{"compound": "PtRhY2", "space_group": "Fm-3m", "method": "DFT (r2SCAN)", "CIE L*": 74, "CIE a*": 3, "b*": 11, "C*_ab": 11}
{"compound": "SnCsI4", "space_group": "Cmcm", "method": "r2SCAN+rVV10", "electron occupation of the 5p subshell per cesium atom": 6.0, "Cs 5p-band center vs. E_F (occupied states) [eV]": -8.26, "electron occupation of the 5s subshell per tin atom": 1.6, "Sn 5s-band center vs. E_F (occupied states) [eV]": -6.96, "electron occupation of the 5p subshell per tin atom": 2.0, "electron occupation of the 5p subshell per iodine atom": 5.3}
{"compound": "ZnAgIrMg", "space_group": "F-43m", "method": "DFT (r2SCAN)", "orbital-resolved DOS at E_F for Ir 5d (eV⁻¹ per Ir atom)": 0.48, "orbital-resolved DOS at E_F for Ag 4d (eV⁻¹ per Ag atom)": 0.067, "orbital-resolved DOS at E_F for Zn 3d (eV⁻¹ per Zn atom)": 0.010}
{"compound": "Pd2IrSc4", "space_group": "R-3m", "method": "DFT (r2SCAN)", "remark": "metallic, and in good metals electrons carry most of the heat", "bulk/shear modulus ratio": 2.17, "longitudinal wave velocity [km/s]": 4.86, "transverse speed of sound [km/s]": 2.59, "average elastic wave velocity v_m [km/s]": 2.90, "Debye temperature [K]": 321, "minimum lattice thermal conductivity κ_min [W/m-K]": 0.77}
{"compound": "AgMgSr4", "space_group": "P21/m", "method": "DFT (r2SCAN)", "electric field gradient V_zz at Mg [×10²¹ V/m²]": -0.74, "asymmetry parameter η of the Mg EFG tensor": 0.39, "Mg quadrupolar coupling magnitude [MHz]": 3.54, "highest ν_NQR(Mg) [MHz]": 1.03, "electric field gradient V_zz at Ag [×10²¹ V/m²]": 2.80, "asymmetry parameter η of the Ag EFG tensor": 0.31}
{"compound": "Ba2Au7Ge", "space_group": "P-4m2", "method": "DFT (r2SCAN)", "electron occupation of the 4p subshell per germanium atom": 3.2, "Ge 4p-band center vs. E_F (occupied states) [eV]": -2.82}
{"compound": "MnMg2CaS4", "space_group": "I4/mmm", "method": "DFT (r2SCAN)", "average Bader charge of Ca [e]": 1.48, "average Bader charge of Mg [e]": 1.71, "average Bader charge of Mn [e]": 1.28, "average Bader charge of S [e]": -1.55}
{"compound": "Np2CoKS4", "space_group": "Cmcm", "method": "DFT (r2SCAN)", "nearest-neighbour Co–S distance [angstrom]": 2.27, "nearest-neighbour Np–S distance [angstrom]": 2.74, "nearest-neighbour K–S distance [angstrom]": 3.15}